Calculated properties

Within HSE06 hybrid DFT, tetragonal Bi₂NdO₄Cl (space group P4/mmm, #123) (carriers: electrons) (remark: without spin-orbit coupling) is found to have a HSE06 electron effective mass along the lightest direction of 0.25 m_0, a HSE06 electron effective mass along the heaviest direction of 0.53 m_0, an assured DOS mass md* for electrons from HSE06 of 0.31 m_0, a HSE06 conduction-band complexity factor of 1.1, an assured electron Fermi-surface complexity factor Nv*K* at the HSE06 level of 1.1 and a smallest HSE06-calculated vertical energy difference between the electron band and the next band near the CB edge of 2.31 eV.